Calculations on a neutral tungsten vacancy (V_W) (site 1 of 5) in W5MoIr5Cu (space group #6) (24-atom simulation cell) with HSE06 yield an electronic DOS in a window of about ±0.4 eV centered on the Fermi energy of 0.573 states/eV per atom. With r²SCAN, we obtain for Mn2AuN (space group R-3m) an a of 2.991 Å and a unit cell dimension c of 19.98 Å. Calculations on ordered ZnSe0.25S0.75 (space group #8) with BEEF-vdW yield a mean atomic volume of 21.4 Å^3/atom. Calculations on AlIn2As3 (space group #36) with LDA yield a CBM effective mass of 0.02 mₑ. Calculations on V4O2H7F (space group #1) with vdW-DF2 yield a net spin moment of 0.57 μ_B/atom. With HSE06, we obtain for Mg2Cd4SeS4Te (space group #8) a formation energy referenced to the Cm phases of Mg2Cd4Se5Te and Mg2Cd4S5Te of 1.771 meV per atom. With rMS-RPBEl, we obtain for AgHg2AlSe4 (space group #121) (remark: doubtful: it includes the strain energy of another functional's geometry) an enthalpy of formation of -0.36 eV/atom. With HSE06, we obtain for LuCuAl (space group #157) an electronic DOS in a window of about ±0.4 eV centered on the Fermi energy of 0.397 states/eV per atom.